First-principles data

| Crystal | Symmetry | Case | Method | Remark | Result |
|---|---|---|---|---|---|
| magnesium lanthanum nickel phosphide MgLaNi2P2 | P-3m1, No. 164 | - | DFT-PBEsol | - | electronic density of states near the Fermi level (within about 0.2 eV) 0.478 states/eV per atom; arithmetic mean of the Voigt and Reuss shear moduli 62.28 GPa; E_Hill 160.1 GPa; second-order elastic constant C11 245.7 GPa; second-order elastic constant C12 80.37 GPa; second-order elastic constant C13 91.59 GPa |
| intermetallic BaCaPbBi | Pmmm, No. 47 | - | r2SCAN+SOC | - | electronic density of states near the Fermi level (within about 0.2 eV) 0.492 states/eV per atom; average electron speed at the Fermi level 6.722 10⁵ m/s |
| Nb | - | -0.75% uniaxial strain along [001] | DFT-HSE06 | - | electronic density of states near the Fermi level (within about 0.2 eV) 1.241 states/eV per atom; average electron speed at the Fermi level 6.752 10⁵ m/s |
| intermetallic TiNbTa4 | F-43m, No. 216 | - | TPSS | - | electronic density of states near the Fermi level (within about 0.2 eV) 1.681 states/eV per atom |
| SrZn2Ge2 | C2/m | - | DFT-r2SCAN | - | electronic density of states near the Fermi level (within about 0.2 eV) 0.111 states/eV per atom; ρ_0λ averaged over transport directions 94.86 10⁻¹⁶ Ω m² |
| AuAl | P63/mmc | on the lattice of AuSn | DFT-HSE06 | - | electronic density of states near the Fermi level (within about 0.2 eV) 0.461 states/eV per atom; average electron speed at the Fermi level 9.087 10⁵ m/s |
| Sn4C5 | I4/m | - | DFT-HSE06 | - | electronic density of states near the Fermi level (within about 0.2 eV) 0.429 states/eV per atom |
| Pt2Si | I4/mmm | - | HSE12 | - | electronic density of states near the Fermi level (within about 0.2 eV) 0.196 states/eV per atom; average electron speed at the Fermi level 13.19 10⁵ m/s |
| intermetallic TiAgZn2 | Fm-3m, No. 225 | on the lattice of ZrAgZn2 | PBEsol+SOC | - | electronic density of states near the Fermi level (within about 0.2 eV) 0.674 states/eV per atom; average electron speed at the Fermi level 3.143 10⁵ m/s |
| C1 N2 Nb3 Ru1 | Imm2, No. 44 | - | DFT-HSE06 | - | electronic density of states near the Fermi level (within about 0.2 eV) 0.442 states/eV per atom |
| calcium rhodium silicide CaRhSi | P4/nmm, No. 129 | - | DFT-r2SCAN | - | electronic density of states near the Fermi level (within about 0.2 eV) 0.451 states/eV per atom; arithmetic mean of the Voigt and Reuss shear moduli 52.59 GPa; E_Hill 128.4 GPa; second-order elastic constant C11 179.5 GPa; second-order elastic constant C12 68.35 GPa; second-order elastic constant C13 46.48 GPa |
| intermetallic BaAgGa3 | I-4m2, No. 119 | - | DFT-PBEsol | - | electronic density of states near the Fermi level (within about 0.2 eV) 0.446 states/eV per atom; arithmetic mean of the Voigt and Reuss shear moduli 29.43 GPa; E_Hill 75.29 GPa; second-order elastic constant C11 96.84 GPa; second-order elastic constant C12 23.93 GPa; second-order elastic constant C13 46.08 GPa |
| tantalum nickel silicide TaNi2Si2 | I4/mmm, No. 139 | - | r2SCAN+SOC | - | electronic density of states near the Fermi level (within about 0.2 eV) 0.454 states/eV per atom |
| sodium erbium selenide NaErSe2 | R-3m, No. 166 | - | PBEsol+SOC | - | electronic density of states near the Fermi level (within about 0.2 eV) 1.336 states/eV per atom; maximum spin magnetic moment on a single atom 2.548 μB; maximum absolute site-resolved orbital moment m_orb 3.937 μB |
| KAgAsCl6 | C2 | - | r2SCAN+SOC | doubtful: the average over energy may be far from the value at the Fermi level itself, and can even change the other way | electronic density of states near the Fermi level (within about 0.2 eV) 0.581 states/eV per atom |
| manganese rhodium germanide Mn2RhGe | P4/mmm, No. 123 | - | MS-B86bl | - | electronic density of states near the Fermi level (within about 0.2 eV) 0.587 states/eV per atom; average electron speed at the Fermi level 3.404 10⁵ m/s; spin polarisation near the Fermi level -38.31 %; maximum spin magnetic moment on a single atom 3.511 μB |
| intermetallic TaMoZnPt | Pmmm, No. 47 | - | MS-PBEl | - | electronic density of states near the Fermi level (within about 0.2 eV) 0.754 states/eV per atom; average electron speed at the Fermi level 3.911 10⁵ m/s |
| C1 Hf1 Sb1 Ta1 | P63mc, No. 186 | on the lattice of HfZrCSb | DFT-r2SCAN | - | electronic density of states near the Fermi level (within about 0.2 eV) 0.385 states/eV per atom |
| intermetallic PdAl2 | Fm-3m, No. 225 | +3.6% biaxial strain in the (001) plane | DFT (LDA) | - | electronic density of states near the Fermi level (within about 0.2 eV) 0.389 states/eV per atom; average electron speed at the Fermi level 10.26 10⁵ m/s; E_strain 19.82 meV/atom; direction-averaged in-plane stress σ_ip (positive for tension) 5.377 GPa |
| tantalum telluride TaTe2 | R3m, No. 160 | - | DFT-r2SCAN | - | electronic density of states near the Fermi level (within about 0.2 eV) 0.849 states/eV per atom; average electron speed at the Fermi level 2.766 10⁵ m/s |
| Ba2Ag | I4/mmm | - | DFT-r2SCAN | - | electronic density of states near the Fermi level (within about 0.2 eV) 0.936 states/eV per atom; average electron speed at the Fermi level 3.940 10⁵ m/s |
| zirconium indium carbide Zr2InC | R3m, No. 160 | - | r2SCAN+SOC | - | electronic density of states near the Fermi level (within about 0.2 eV) 0.255 states/eV per atom; average electron speed at the Fermi level 5.903 10⁵ m/s |
| MnFePtGa | F-43m | on the lattice of MnFeNiGa | DFT-HSE06 | - | electronic density of states near the Fermi level (within about 0.2 eV) 0.897 states/eV per atom; spin polarisation near the Fermi level -71.26 %; maximum spin magnetic moment on a single atom 3.893 μB |
| Sr2Au3Si | Pmm2 | - | vdW-DF-cx | - | electronic density of states near the Fermi level (within about 0.2 eV) 0.444 states/eV per atom |
| intermetallic Pt2Ag | I4/mmm, No. 139 | - | DFT-PBEsol | - | electronic density of states near the Fermi level (within about 0.2 eV) 1.200 states/eV per atom; average electron speed at the Fermi level 3.341 10⁵ m/s; directionally averaged bare plasma frequency 6.022 eV; basal-plane Drude plasma energy ħω_p 6.649 eV; c-axis Drude plasma frequency 4.514 eV; ρ_0λ averaged over transport directions 6.434 10⁻¹⁶ Ω m² |
| intermetallic Zr2Ta2Cu | I4/mmm, No. 139 | - | DFT-HSE06 | - | electronic density of states near the Fermi level (within about 0.2 eV) 0.843 states/eV per atom |
| intermetallic CaIrPd | Imma, No. 74 | - | DFT-HSE06 | - | electronic density of states near the Fermi level (within about 0.2 eV) 0.364 states/eV per atom |
| intermetallic Rh2CuAl | P4/mmm, No. 123 | - | optB88-vdW | - | electronic density of states near the Fermi level (within about 0.2 eV) 0.982 states/eV per atom; average electron speed at the Fermi level 2.864 10⁵ m/s |
| ordered Ga0.875Al0.125 | Fm-3m, No. 225 | - | DFT-r2SCAN | - | electronic density of states near the Fermi level (within about 0.2 eV) 0.380 states/eV per atom |
| Cu3 S4 Sb1 | P-43m, No. 215 | - | DFT-PBEsol | - | electronic density of states near the Fermi level (within about 0.2 eV) 0.283 states/eV per atom; arithmetic mean of the Voigt and Reuss shear moduli 24.77 GPa; E_Hill 67.50 GPa; second-order elastic constant C11 103.9 GPa; second-order elastic constant C12 71.06 GPa; second-order elastic constant C44 32.65 GPa |
| intermetallic Au5Pd | R32, No. 155 | - | DFT-r2SCAN | - | electronic density of states near the Fermi level (within about 0.2 eV) 0.292 states/eV per atom |
| zirconium platinum antimonide Zr6PtSb2 | P-62m, No. 189 | +2.4% biaxial strain in the (11-20) plane | DFT-PBEsol | - | electronic density of states near the Fermi level (within about 0.2 eV) 0.758 states/eV per atom; E_strain 15.16 meV/atom; direction-averaged in-plane stress σ_ip (positive for tension) 4.550 GPa |